{"compound": "MnCr2Se4", "space_group": "C2/m", "method": "r2SCAN", "quadrupole coupling size (Cr) [MHz]": 3.00, "highest NQR line (Cr) [MHz]": 1.54}
{"compound": "ScTiPd4", "space_group": "Cmcm", "method": "r2SCAN", "plasma frequency [eV]": 3.26, "rms Fermi velocity [×10⁵ m/s]": 3.49, "resistivity times mean free path [×10⁻¹⁶ Ω m²]": 17.4, "lowest plasma frequency [eV]": 2.23, "highest plasma frequency [eV]": 4.30, "resistivity times mean free path along best axis [×10⁻¹⁶ Ω m²]": 10.4}